Calculated properties

Task: estimate the GGA-PBEsol result for a (010) surface slab of HfSnO4 (thickness ≈ 7 Å, indexed as {100} in the underlying tetragonal cell, Se substituted for the outermost O).
Answer: calculated electronic band gap 0.5 eV

Task: estimate the MACE-MPA-0 (machine-learned potential) result for a TiIrO4(100) slab (Cmmm, No. 65) (9.6 Å thick film).
Answer: surface formation energy 1.1 J m⁻²

Q: What does r²SCANh give for NdTaO4 (neodymium tantalate) (P2/c, No. 13)?
A: The highest spin magnetic moment among all atomic sites is 2.688 μ_B.

Task: estimate the r²SCAN result for ordered Hf0.5Ti0.5Si (R-3m, No. 166) (remark: doubtful).
Answer: density of states N(E) averaged over approximately EF ± 0.2 eV 0.156 states/eV per atom

Q: What does PBE+D3(BJ) give for NbSSe (P63mc)?
A: The ΔHf is -1.0 eV atom⁻¹.

Task: estimate the r²SCAN+D4 result for a sheet of Bi3Se4 (R-3m) (2 layers).
Answer: energy of cleavage 0.2 J m⁻²

Task: estimate the DFT-LDA result for a V4GaS8(001) slab (F-43m, No. 216) (14.4 Å thick film).
Answer: net spin moment 0.1 μB/atom

Q: What does GGA-PBE give for a CaAl2Ge2(11-20) slab (P-3m1, No. 164) (4.2 Å thick film)?
A: The average nearest-neighbor distance ⟨dNN⟩ is 2.637 Å, the slab thickness between the outermost nuclei is 2.586 Å and the shortest interatomic contact is 2.540 Å.

Q: What does PBE+D3(BJ) give for Hf4PtS8Se2 (Cm, No. 8)?
A: The me* is 0.90 m₀.

Task: estimate the GGA-PBE result for Ti2VMoSi8 (C222, No. 21).
Answer: ΔHf -0.5 eV atom⁻¹

Task: estimate the PBE+D3(BJ) result for a free-standing 2D crystal of MnGaAlSe4 (R3m, No. 160) (2-layer).
Answer: energy of cleavage 0.4 J m⁻²

Task: estimate the DFT-LDA result for ZrBr3 (zirconium tribromide) (P63/mcm, No. 193) (remark: doubtful).
Answer: density of states N(E) averaged over approximately EF ± 0.4 eV 0.288 states/eV per atom